Computed values

At the GGA-PBEsol level, the (1 0 0) surface plane of Sr₂TaO₄ [I4/mmm] (10.0 Å film) shows a work function of 2.6 eV.
According to GGA-PBEsol, a slab cut parallel to the (110) plane of Rb₃Bi (about 10 Å thick, with K for the outermost Rb) (remark: doubtful) has a work function of 2.8 eV.
According to r²SCAN+SOC, the (101) surface of Ru2IrSi3 [P4/mmm] (5.6 Å film) has a work function of 4.5 eV.
According to GGA-PBEsol, the (1 1 1) surface plane of MnIr₃ [Pm3̄m] (8.7 Å film) has a work function of 5.4 eV.